DFT results

Task: estimate the r²SCAN result for Zn16MgY2 (R3m).
Answer: formation energy -0.28 eV/atom

Task: estimate the r²SCAN result for Ca3Au6Zn5 (Pmmn).
Answer: formation energy -0.56 eV/atom

Task: estimate the r²SCAN result for PtRhCr (C2/m).
Answer: formation energy -0.28 eV/atom

Task: estimate the r²SCAN result for BiTi2Zr (Cmcm).
Answer: formation energy -0.32 eV/atom

Q: What does r²SCAN+rVV10 give for TcRb2Cl4F2 (C2/m)?
A: The formation energy is -2.09 eV/atom.

Q: What does r²SCAN+U give for PdMnSr2O6 (R-3m)?
A: The formation energy is -2.08 eV/atom.

Task: estimate the r²SCAN result for SnRh6Mg5 (Cmmm).
Answer: formation energy -0.57 eV/atom

Task: estimate the r²SCAN+rVV10 result for Hf2TiSe6 (C2/m).
Answer: formation energy -1.44 eV/atom

Q: What does r²SCAN give for K2RbIF8 (I-4m2)?
A: The formation energy is -2.33 eV/atom.

Task: estimate the r²SCAN result for Ga3Hf10Sb3 (P-62m).
Answer: formation energy -0.55 eV/atom

Task: estimate the r²SCAN+rVV10 result for C10H4Br2O3 (P21/c).
Answer: formation energy -0.16 eV/atom

Task: estimate the r²SCAN result for Sc7Co2S2 (Imm2).
Answer: formation energy -0.86 eV/atom

Q: What does r²SCAN+rVV10 give for IrN2Cl4 (P-1)?
A: The formation energy is -0.46 eV/atom.

Task: estimate the r²SCAN result for InPd2Mg2 (P4/mbm).
Answer: formation energy -0.58 eV/atom

Q: What does r²SCAN give for La2Ir2Sn (Immm)?
A: The formation energy is -0.81 eV/atom.

Task: estimate the r²SCAN result for AuPt4Fe (P4/mmm).
Answer: formation energy -0.13 eV/atom

Q: What does r²SCAN+U give for WMnZn2O6 (R3)?
A: The formation energy is -1.97 eV/atom.

Q: What does r²SCAN give for AgYSeS (R-3m)?
A: The formation energy is -1.46 eV/atom.

Q: What does r²SCAN+rVV10 give for C10H12CuN4O6 (P-1)?
A: The formation energy is -0.46 eV/atom.

Q: What does r²SCAN give for Zn3KCs4F12 (Im-3m)?
A: The formation energy is -2.71 eV/atom.

Task: estimate the r²SCAN result for TlK4F5 (Immm).
Answer: formation energy -2.71 eV/atom

Q: What does r²SCAN give for Y2PtAs2 (P63mc)?
A: The formation energy is -1.52 eV/atom.

Task: estimate the r²SCAN+rVV10 result for PtLa5Te4 (I4/mmm).
Answer: formation energy -1.68 eV/atom

Task: estimate the r²SCAN result for OsMg2H4 (Cmcm).
Answer: formation energy -0.36 eV/atom